First-principles data

diffusion Monte Carlo on cohesion (with LDA's fixed nodes) run on Cs3SeF (space group Pm-3m, No. 221) finished: DMC atomization energy per atom = 3.02 eV atom⁻¹
diffusion Monte Carlo on cohesion (with LDA's fixed nodes) run on chlorine monofluoride (ClF) (space group P2_1/c, No. 14) finished: DMC atomization energy per atom = 1.28 eV atom⁻¹